Calculated properties

C14H11FN2OS in P-1; r2SCAN+rVV10; electrons per atom (filled shells, C 2p): 2.7; band centre from the valence band top (filled shells, C 2p): -5.04 eV; electrons per atom (filled shells, H 1s): 0.6; band centre from the valence band top (filled shells, H 1s): -6.24 eV; electrons per atom (filled shells, O 2p): 4.6; band centre from the valence band top (filled shells, O 2p): -3.94 eV
Pd7MnGe2 in I4/mmm, tetragonal; r2SCAN; electrons per atom (filled shells, Mn 3d): 5.4; band centre from the Fermi level (filled shells, Mn 3d): -3.04 eV; electrons per atom (filled shells, Pd 4d): 9.3; band centre from the Fermi level (filled shells, Pd 4d): -3.12 eV; electrons per atom (filled shells, Ge 4s): 1.4; band centre from the Fermi level (filled shells, Ge 4s): -9.53 eV
AgIrRb2H6 in P-3m1, trigonal; r2SCAN; electrons per atom (filled shells, Rb 4p): 6.0; band centre from the valence band top (filled shells, Rb 4p): -10.32 eV; electrons per atom (filled shells, Ir 5d): 8.1; band centre from the valence band top (filled shells, Ir 5d): -1.47 eV; electrons per atom (filled shells, Ag 4d): 9.9; band centre from the valence band top (filled shells, Ag 4d): -2.47 eV
C26H22N2O10S2 in P-1, triclinic; r2SCAN+rVV10; electrons per atom (filled shells, N 2p): 3.4; band centre from the valence band top (filled shells, N 2p): -6.41 eV; electrons per atom (filled shells, S 3p): 1.5; band centre from the valence band top (filled shells, S 3p): -6.39 eV
BiSn in I-4m2, tetragonal; r2SCAN+rVV10; electrons per atom (filled shells, Bi 6p): 3.1; band centre from the Fermi level (filled shells, Bi 6p): -2.88 eV
C15H12Br2N2O3 in Cc; r2SCAN+rVV10; electrons per atom (filled shells, C 2p): 2.6; band centre from the valence band top (filled shells, C 2p): -5.15 eV; electrons per atom (filled shells, H 1s): 0.6; band centre from the valence band top (filled shells, H 1s): -6.12 eV; electrons per atom (filled shells, O 2p): 4.5; band centre from the valence band top (filled shells, O 2p): -4.32 eV
K3LiHf2S6 in C2/m; r2SCAN; electrons per atom (filled shells, K 3p): 6.0; band centre from the valence band top (filled shells, K 3p): -13.18 eV; electrons per atom (filled shells, Hf 5d): 2.5; electrons per atom (filled shells, S 3p): 4.9; band centre from the valence band top (filled shells, S 3p): -1.79 eV
HfYK2S4 in P2/m, monoclinic; r2SCAN; electrons per atom (filled shells, K 3p): 6.0; band centre from the Fermi level (filled shells, K 3p): -15.71 eV; electrons per atom (filled shells, Y 4d): 1.9; electrons per atom (filled shells, Hf 5d): 2.7; electrons per atom (filled shells, S 3p): 4.9; band centre from the Fermi level (filled shells, S 3p): -4.53 eV
Fe3Mo4 in P6/mmm, hexagonal; r2SCAN; electrons per atom (filled shells, Mo 4d): 5.3; band centre from the Fermi level (filled shells, Mo 4d): -2.67 eV; electrons per atom (filled shells, Fe 3d): 6.7; band centre from the Fermi level (filled shells, Fe 3d): -2.70 eV
NpPbK2Cl8 in P2/m, monoclinic; r2SCAN+U; electrons per atom (filled shells, K 3p): 6.0; band centre from the valence band top (filled shells, K 3p): -11.85 eV; electrons per atom (filled shells, Pb 6s): 2.0; band centre from the valence band top (filled shells, Pb 6s): -6.15 eV; electrons per atom (filled shells, Pb 6p): 1.1; electrons per atom (filled shells, Np 6d): 2.1
Mn4Ta5Ti in P4/mmm, tetragonal; r2SCAN; electrons per atom (filled shells, Ti 3d): 2.9; band centre from the Fermi level (filled shells, Ti 3d): -1.28 eV; electrons per atom (filled shells, Ta 5d): 4.0; band centre from the Fermi level (filled shells, Ta 5d): -2.56 eV; electrons per atom (filled shells, Mn 3d): 6.0; band centre from the Fermi level (filled shells, Mn 3d): -1.87 eV
CsTl2SF in P21/m; r2SCAN+rVV10; electrons per atom (filled shells, Cs 5p): 5.9; band centre from the valence band top (filled shells, Cs 5p): -8.21 eV; electrons per atom (filled shells, Tl 6s): 1.7; band centre from the valence band top (filled shells, Tl 6s): -4.70 eV; electrons per atom (filled shells, Tl 6p): 1.0; band centre from the valence band top (filled shells, Tl 6p): -2.69 eV
ZnNi6La2Ge in C2/m, monoclinic; r2SCAN; electrons per atom (filled shells, Zn 3d): 9.9; band centre from the Fermi level (filled shells, Zn 3d): -7.44 eV; electrons per atom (filled shells, Ge 4s): 1.4; band centre from the Fermi level (filled shells, Ge 4s): -9.51 eV; electrons per atom (filled shells, Ge 4p): 3.2; band centre from the Fermi level (filled shells, Ge 4p): -3.63 eV
AgPt4Pd in P4/mmm, tetragonal; r2SCAN; electrons per atom (filled shells, Pd 4d): 9.2; band centre from the Fermi level (filled shells, Pd 4d): -2.82 eV; electrons per atom (filled shells, Pt 5d): 9.0; band centre from the Fermi level (filled shells, Pt 5d): -3.09 eV; electrons per atom (filled shells, Ag 4d): 9.8; band centre from the Fermi level (filled shells, Ag 4d): -4.31 eV
Th3P4 in I-43d; r2SCAN; electrons per atom (filled shells, Th 6d): 2.5; electrons per atom (filled shells, Th 5f): 0.6; band centre from the valence band top (filled shells, Th 5f): -1.45 eV; electrons per atom (filled shells, P 3p): 3.6; band centre from the valence band top (filled shells, P 3p): -2.07 eV
VAuTe4 in P2/m, monoclinic; r2SCAN+rVV10; electrons per atom (filled shells, Te 5p): 4.3; band centre from the Fermi level (filled shells, Te 5p): -3.01 eV
In5PtY3 in P-62m, hexagonal; r2SCAN; electrons per atom (filled shells, Y 4d): 2.0; band centre from the Fermi level (filled shells, Y 4d): -2.20 eV; electrons per atom (filled shells, Pt 5d): 8.9; band centre from the Fermi level (filled shells, Pt 5d): -3.66 eV; electrons per atom (filled shells, In 5s): 1.0; band centre from the Fermi level (filled shells, In 5s): -6.33 eV
K2Co(SeO3)2 in C2/m; r2SCAN+U; electrons per atom (filled shells, O 2p): 5.0; band centre from the valence band top (filled shells, O 2p): -2.78 eV
RhAc2LiO6 in C2/m, monoclinic; r2SCAN; electrons per atom (filled shells, Rh 4d): 6.6; band centre from the Fermi level (filled shells, Rh 4d): -4.44 eV; electrons per atom (filled shells, Ac 6d): 1.0; band centre from the Fermi level (filled shells, Ac 6d): -3.38 eV; electrons per atom (filled shells, Ac 5f): 0.4; band centre from the Fermi level (filled shells, Ac 5f): -3.02 eV
Rb2Sb4O11 in C2/m; r2SCAN; electrons per atom (filled shells, O 2p): 5.1; band centre from the valence band top (filled shells, O 2p): -1.98 eV
Re2RuBa4O12 in R-3m, rhombohedral; r2SCAN; electrons per atom (filled shells, Ba 5p): 5.9; band centre from the valence band top (filled shells, Ba 5p): -12.40 eV; electrons per atom (filled shells, Ru 4d): 6.4; band centre from the valence band top (filled shells, Ru 4d): -2.27 eV; electrons per atom (filled shells, Re 5d): 3.9; band centre from the valence band top (filled shells, Re 5d): -6.59 eV
CoNiGeO4 in P4_122, tetragonal; r2SCAN+U; electrons per atom (filled shells, Ge 4p): 0.9; band centre from the valence band top (filled shells, Ge 4p): -5.72 eV; electrons per atom (filled shells, O 2p): 5.1; band centre from the valence band top (filled shells, O 2p): -3.82 eV
CuK3Te2 in R-3c, rhombohedral; r2SCAN+rVV10; electrons per atom (filled shells, Te 5p): 5.2; band centre from the valence band top (filled shells, Te 5p): -1.10 eV
ZnMg14Sb in Amm2, orthorhombic; r2SCAN; electrons per atom (filled shells, Zn 3d): 10; band centre from the Fermi level (filled shells, Zn 3d): -7.41 eV; electrons per atom (filled shells, Sb 5s): 1.9; band centre from the Fermi level (filled shells, Sb 5s): -9.77 eV; electrons per atom (filled shells, Sb 5p): 4.7; band centre from the Fermi level (filled shells, Sb 5p): -3.44 eV
C14H28MnN2O12S2 in P-1, triclinic; r2SCAN+rVV10; electrons per atom (filled shells, N 2p): 3.8; band centre from the valence band top (filled shells, N 2p): -8.44 eV; electrons per atom (filled shells, H 1s): 0.5; band centre from the valence band top (filled shells, H 1s): -7.17 eV; electrons per atom (filled shells, Mn 3d): 5.2; band centre from the valence band top (filled shells, Mn 3d): -1.55 eV
Ti2MoSn in P4/mmm; r2SCAN; electrons per atom (filled shells, Sn 5p): 3.1; band centre from the Fermi level (filled shells, Sn 5p): -3.48 eV
Al5Ni3La2 in Cmc2_1, orthorhombic; r2SCAN; electrons per atom (filled shells, Al 3p): 2.1; band centre from the Fermi level (filled shells, Al 3p): -2.91 eV
ZnRu10Nb5B4 in P4/m, tetragonal; r2SCAN; electrons per atom (filled shells, B 2p): 2.4; band centre from the Fermi level (filled shells, B 2p): -4.44 eV
CrPSe3 in P-1, triclinic; r2SCAN+rVV10; electrons per atom (filled shells, Cr 3d): 4.8; band centre from the valence band top (filled shells, Cr 3d): -2.72 eV; electrons per atom (filled shells, P 3p): 3.0; electrons per atom (filled shells, Se 4p): 4.4; band centre from the valence band top (filled shells, Se 4p): -3.65 eV
CsBS3O11 in P21/c; r2SCAN; electrons per atom (filled shells, O 2p): 4.8; band centre from the valence band top (filled shells, O 2p): -2.83 eV
AgCu3La3 in C2/m, monoclinic; r2SCAN; electrons per atom (filled shells, La 5d): 2.3; band centre from the Fermi level (filled shells, La 5d): -1.71 eV; electrons per atom (filled shells, La 4f): 0.1; band centre from the Fermi level (filled shells, La 4f): -1.59 eV; electrons per atom (filled shells, Cu 3d): 9.7; band centre from the Fermi level (filled shells, Cu 3d): -3.06 eV
Ti2MnIr2AgAl2 in P-4m2; r2SCAN; electrons per atom (filled shells, Ti 3d): 2.9; band centre from the Fermi level (filled shells, Ti 3d): -2.63 eV; electrons per atom (filled shells, Mn 3d): 6.1; band centre from the Fermi level (filled shells, Mn 3d): -1.41 eV; electrons per atom (filled shells, Ir 5d): 8.1; band centre from the Fermi level (filled shells, Ir 5d): -3.54 eV